1. W(CO)<sub>5</sub>/W(110) adsorption system: rev-vdW-DF2 shortest bond from adsorbate W to surface W 2.63 Å, shortest bond from adsorbate C to surface W 2.03 Å, shortest bond from adsorbate O to surface W 2.03 Å, longest W-C bond length within the adsorbate 2.65 Å, longest C-O bond length within the adsorbate 1.35 Å, longest W-O bond length within the adsorbate 2.25 Å